First-principles data

We ran transition-state theory on rev-vdW-DF2//r²SCAN+rVV10 on H2 adsorbed on O-MoO2Br*-bearing amorphous HfO2 surface with 6.7 OH per nm², made by O-H* + MoO2Br2 → O-MoO2Br* + HBr (lateral cell area 1.19 nm², under 10 Pa of gas) (remark: not checked against measurements; one patch of a glass that a learned potential made) and found that its lg θeq for molecular adsorption at 250 °C, with no reactions considered is -7.7.